Simulation summary

Compound	Symmetry	System	Theory	Remark	E_vac − EF [eV]	measured
aluminum antimonide	-	thin film exposing the (100) face, about 14 Å thick, with Bi for the outermost Sb	r2SCAN+rVV10	-	4.1	-
Al₂CNTi₄	P-3m1	(10-10) surface, 13.0 Å film	PBE	-	3.5	-
B₂CoFe₃	Fmm2	(110) surface, 5.4 Å film	LDA	-	4.4	-
AgRu	P-6m2	(11-20) surface, 6.7 Å film	r2SCAN	-	4.3	-
nickel disilicide	-	thin film exposing the (111) face, about 9 Å thick, with W for the outermost Si	PBEsol	doubtful	4.3	-
LaAl3	-	(0001) film, about 9 Å thick, with Au for the outermost Al	HSE06	doubtful: this k-mesh is coarse for a metal	3.5	-
RuNiAl2	-	(110) film, about 10 Å thick, with Cu for the outermost Al	r2SCAN	doubtful	4.8	-
Co₂Pt₃Rh	P4/mmm	(101) surface, 7.9 Å film	PBE	-	4.9	-
anti-NiAs-type niobium nitride	-	(10-10) surface, 10.3 Å film	PBEsol	-	3.8	NbN (phase not stated): work function = 3.92 eV
tantalum carbide	-	thin film exposing the (110) face, about 8 Å thick, with Nb for the outermost Ta	PBE	-	4.0	-
epsilon-Ag3Sn	Pmmn	(100) surface, 9.6 Å film	PBE	-	4.5	-
Sb4SeTe5	-	neutral Se-on-Sb antisite (next to 1 Se and 5 Te) in a sheet, 20-atom cell	r2SCAN	-	5.1	-
Al₃IrRh₂	C2/m	(001) surface, 19.0 Å film	PBEsol	-	5.0	-
AuBi₃Ga₂	P6/mmm	(11-20) surface, 10.9 Å film	PBE	-	4.1	-
Ti2Te2P	-	sheet	r2SCAN	-	5.0	-
InLi	Pm-3m	(110) surface, 4.7 Å film	optB86b-vdW	-	3.6	-